Computed values

1. amorphous multicomponent oxide with In, Ga and Zn cations in a mole ratio of 2:3:1, O atom (bonded to 2 Ga and 1 Zn; 3.57 Å from the defect) at interstitial H (charge +1; as a hydroxyl; nearest metals Zn at 2.3 Å, Zn at 2.4 Å, Ga at 2.4 Å, Ga at 2.5 Å and In at 3.0 Å): LAK on r2SCAN geometries (remark: such values missed their lab check; a learned potential made the glass; the sign means little, as η is near 1) quadrupole coupling C_Q of ¹⁷O -3.41 MHz
2. amorphous Ga-Zn mixed oxide with a molar Ga-to-Zn ratio of 1:2, O atom (bonded to 1 Ga and 3 Zn at 1.93 to 2.06 Å), melt-quench model no. 4, without defects: HSE06 on r2SCAN geometries (remark: such values missed their lab check; a learned potential made the glass) quadrupole coupling C_Q of ¹⁷O -2.01 MHz
3. amorphous In-Zn oxide (In:Zn = 2:1), O atom (bonded to 3 In; 2.74 Å from the defect) at interstitial H (charge +1; as a hydroxyl; nearest metals In at 2.6 Å, In at 2.6 Å, In at 2.6 Å, In at 2.7 Å and Zn at 2.8 Å): LAK on r2SCAN geometries (remark: such values missed their lab check; a learned potential made the glass; includes a lasting rearrangement of the glass) quadrupole coupling C_Q of ¹⁷O 4.57 MHz
4. amorphous In-Ga-Zn oxide (In:Ga:Zn = 1:4:1), O atom (bonded to 1 In, 2 Ga and 1 Zn; 3.48 Å from the defect) at interstitial H (charge -1; as a hydroxyl; nearest metals Ga at 2.5 Å, Zn at 2.7 Å, In at 2.7 Å, Ga at 3.0 Å and In at 3.0 Å): r2SCAN (remark: such values missed their lab check; a learned potential made the glass; it may ionize in a larger cell; metals trap two of the electrons, and in HSE06 such forms are almost never as stable as charge +1; includes a lasting rearrangement of the glass) quadrupole coupling C_Q of ¹⁷O 3.25 MHz, field-gradient asymmetry η 0.40
5. amorphous In-Ga-Zn oxide (In:Ga:Zn = 3:2:1), O atom (bonded to 2 In and 1 Ga; 3.47 Å from the defect) at an O vacancy (charge 0; the missing O was bonded to 3 In; nearest metals In at 1.9 Å, In at 1.9 Å, In at 2.5 Å, In at 3.0 Å and Ga at 3.4 Å): r2SCAN (remark: such values missed their lab check; a learned potential made the glass) quadrupole coupling C_Q of ¹⁷O 4.29 MHz, field-gradient asymmetry η 0.39
6. non-crystalline InGaZnO<sub>4</sub> formed by cooling at 3 kelvin per picosecond, O atom (bonded to 2 In, 1 Ga and 1 Zn; 2.74 Å from the defect) at an O vacancy holding one H (charge -1; as H on metal; the missing O was bonded to 1 In, 1 Ga and 1 Zn; nearest metals Ga at 1.6 Å, In at 1.9 Å, Zn at 1.9 Å, Ga at 3.2 Å and In at 3.5 Å): LAK on r2SCAN geometries (remark: such values missed their lab check; a learned potential made the glass; metals trap two of the electrons, and in HSE06 such forms are almost never as stable as charge +1; includes a lasting rearrangement of the glass) quadrupole coupling C_Q of ¹⁷O 2.17 MHz
7. amorphous In-Ga mixed oxide with a molar In-to-Ga ratio of 2:1, O atom (bonded to 3 In and 1 Ga; 3.21 Å from the defect) at an O vacancy (charge 0; the missing O was bonded to 3 In; nearest metals In at 1.6 Å, In at 1.9 Å, In at 2.3 Å, In at 3.3 Å and In at 3.5 Å): HSE06 on r2SCAN geometries (remark: such values missed their lab check; a learned potential made the glass) quadrupole coupling C_Q of ¹⁷O 2.19 MHz
8. amorphous Ga-Zn mixed oxide with a molar Ga-to-Zn ratio of 2:1, O atom (bonded to 2 Ga and 1 Zn; 3.15 Å from the defect) at an O vacancy holding two H (charge +2; as one H on metal and a hydroxyl; the missing O was bonded to 2 Ga and 2 Zn; nearest metals Ga at 1.7 Å, Ga at 2.3 Å, Zn at 2.4 Å, Zn at 2.5 Å and Ga at 3.5 Å): r2SCAN (remark: such values missed their lab check; a learned potential made the glass) quadrupole coupling C_Q of ¹⁷O 4.78 MHz, field-gradient asymmetry η 0.61
9. amorphous multicomponent oxide with In, Ga and Zn cations in a mole ratio of 2:1:3, O atom (bonded to 3 Zn; 2.85 Å from the defect) at an O vacancy holding one H (charge +1; as H on metal; the missing O was bonded to 2 In and 2 Zn; nearest metals Zn at 1.8 Å, In at 2.0 Å, In at 2.5 Å, Zn at 2.7 Å and In at 3.5 Å): HSE06 on r2SCAN geometries (remark: such values missed their lab check; a learned potential made the glass) quadrupole coupling C_Q of ¹⁷O -3.45 MHz
10. amorphous Ga<sub>2</sub>O<sub>3</sub>, O atom (bonded to 3 Ga; 2.56 Å from the defect) at an O vacancy holding one H (charge -1; as H on metal; the missing O was bonded to 3 Ga; nearest metals Ga at 1.9 Å, Ga at 1.9 Å, Ga at 2.0 Å, Ga at 2.6 Å and Ga at 3.2 Å): LAK on r2SCAN geometries (remark: such values missed their lab check; a learned potential made the glass; metals trap two of the electrons) quadrupole coupling C_Q of ¹⁷O 6.16 MHz
11. amorphous multicomponent oxide with In, Ga and Zn cations in a mole ratio of 1:3:6, O atom (bonded to 1 Ga and 3 Zn; 3.22 Å from the defect) at an O vacancy (charge +2; the missing O was bonded to 1 Ga and 3 Zn; nearest metals Zn at 2.0 Å, Zn at 2.0 Å, Ga at 2.2 Å, Zn at 2.8 Å and Ga at 3.0 Å): LAK on r2SCAN geometries (remark: such values missed their lab check; a learned potential made the glass; includes a lasting rearrangement of the glass) quadrupole coupling C_Q of ¹⁷O 5.60 MHz
12. amorphous In-Zn mixed oxide with a molar In-to-Zn ratio of 5:1, O atom (bonded to 2 In and 2 Zn; to 3 In and 1 Zn without the defect; 3.54 Å from the defect) at interstitial H (charge -1; as a hydroxyl; nearest metals In at 2.5 Å, In at 2.6 Å, In at 2.6 Å, In at 2.8 Å and In at 2.9 Å): r2SCAN (remark: such values missed their lab check; a learned potential made the glass; it may ionize in a larger cell; metals trap two of the electrons, and in HSE06 such forms are almost never as stable as charge +1; the sign means little, as η is near 1) quadrupole coupling C_Q of ¹⁷O -3.16 MHz, field-gradient asymmetry η 0.96
13. amorphous In-Zn mixed oxide with a molar In-to-Zn ratio of 1:2, O atom (bonded to 2 In and 2 Zn; 3.19 Å from the defect) at interstitial H (charge -1; as a hydroxyl; nearest metals Zn at 2.4 Å, In at 2.5 Å, Zn at 2.6 Å, In at 2.7 Å and Zn at 2.7 Å): LAK on r2SCAN geometries (remark: such values missed their lab check; a learned potential made the glass; it may ionize in a larger cell; metals trap two of the electrons, and in HSE06 such forms are almost never as stable as charge +1) quadrupole coupling C_Q of ¹⁷O 1.79 MHz
14. amorphous Ga-Zn mixed oxide with a molar Ga-to-Zn ratio of 5:1, O atom (bonded to 2 Ga and 1 Zn; 2.60 Å from the defect) at an O vacancy holding two H (charge 0; as two H on metals; the missing O was bonded to 2 Ga and 1 Zn; nearest metals Ga at 1.7 Å, Ga at 1.9 Å, Zn at 2.0 Å, Ga at 3.0 Å and Ga at 3.2 Å): HSE06 on r2SCAN geometries (remark: such values missed their lab check; a learned potential made the glass) quadrupole coupling C_Q of ¹⁷O 4.73 MHz
15. amorphous Ga-Zn oxide (Ga:Zn = 1:1), O atom (bonded to 3 Ga; 2.94 Å from the defect) at interstitial H (charge -1; as H on metal; nearest metals Zn at 1.7 Å, Ga at 1.8 Å, Zn at 3.1 Å, Zn at 3.2 Å and Ga at 3.2 Å): r2SCAN (remark: such values missed their lab check; a learned potential made the glass; usually not the lowest form at this charge) quadrupole coupling C_Q of ¹⁷O 5.27 MHz, field-gradient asymmetry η 0.35
16. amorphous In-Ga mixed oxide with a molar In-to-Ga ratio of 1:5, O atom (bonded to 1 In and 2 Ga; 3.67 Å from the defect) at interstitial H (charge +1; as a hydroxyl; nearest metals Ga at 2.3 Å, Ga at 2.5 Å, Ga at 2.6 Å, Ga at 2.7 Å and Ga at 2.9 Å): LAK on r2SCAN geometries (remark: such values missed their lab check; a learned potential made the glass; the sign means little, as η is near 1) quadrupole coupling C_Q of ¹⁷O -5.36 MHz
17. amorphous multicomponent oxide with In, Ga and Zn cations in a mole ratio of 1:1:2, O atom (bonded to 1 In and 3 Zn at 1.87 to 2.16 Å), melt-quench model no. 7, without defects: HSE06 on r2SCAN geometries (remark: such values missed their lab check; a learned potential made the glass) quadrupole coupling C_Q of ¹⁷O 2.22 MHz
18. amorphous multicomponent oxide with In, Ga and Zn cations in a mole ratio of 10:1:1, O atom (bonded to 1 In and 3 Zn; to 2 In and 2 Zn without the defect; 3.12 Å from the defect) at an O vacancy holding one H (charge -1; as H on metal; the missing O was bonded to 4 In; nearest metals In at 2.0 Å, In at 2.4 Å, Zn at 2.6 Å, In at 2.8 Å and In at 2.8 Å): HSE06 on r2SCAN geometries (remark: such values missed their lab check; a learned potential made the glass; it may ionize in a larger cell; metals trap two of the electrons, and in HSE06 such forms are almost never as stable as charge +1; includes a lasting rearrangement of the glass) quadrupole coupling C_Q of ¹⁷O -0.90 MHz
19. amorphous In-Ga mixed oxide with a molar In-to-Ga ratio of 1:1, O atom (bonded to 1 In and 3 Ga; 3.21 Å from the defect) at an O vacancy holding one H (charge -1; as H on metal; the missing O was bonded to 3 In and 1 Ga; nearest metals Ga at 1.7 Å, In at 2.0 Å, In at 2.4 Å, In at 2.7 Å and In at 2.9 Å): HSE06 on r2SCAN geometries (remark: such values missed their lab check; a learned potential made the glass; the structure isn't a minimum in HSE06; it may ionize in a larger cell; metals trap two of the electrons, and in HSE06 such forms are almost never as stable as charge +1) quadrupole coupling C_Q of ¹⁷O -2.85 MHz
20. amorphous In-Ga oxide (In:Ga = 1:2), O atom (bonded to 1 In and 2 Ga; 3.77 Å from the defect) at interstitial H (charge -1; as H on metal; nearest metals In at 1.8 Å, In at 2.0 Å, Ga at 2.7 Å, Ga at 2.9 Å and Ga at 3.0 Å): r2SCAN (remark: such values missed their lab check; a learned potential made the glass; usually not the lowest form at this charge) quadrupole coupling C_Q of ¹⁷O 5.35 MHz, field-gradient asymmetry η 0.43
21. amorphous In-Zn oxide (In:Zn = 1:5), O atom (bonded to 2 In and 2 Zn; 2.97 Å from the defect) at an O vacancy (charge +2; the missing O was bonded to 4 Zn; nearest metals Zn at 2.2 Å, Zn at 2.2 Å, Zn at 2.3 Å, Zn at 2.6 Å and In at 2.9 Å): r2SCAN (remark: such values missed their lab check; a learned potential made the glass) quadrupole coupling C_Q of ¹⁷O 2.06 MHz, field-gradient asymmetry η 0.70
22. amorphous Ga-Zn mixed oxide with a molar Ga-to-Zn ratio of 1:5, O atom (bonded to 4 Zn; 3.55 Å from the defect) at an O vacancy (charge +2; the missing O was bonded to 1 Ga and 3 Zn; nearest metals Zn at 2.0 Å, Zn at 2.4 Å, Zn at 2.6 Å, Ga at 2.6 Å and Zn at 3.0 Å): HSE06 on r2SCAN geometries (remark: such values missed their lab check; a learned potential made the glass) quadrupole coupling C_Q of ¹⁷O -2.47 MHz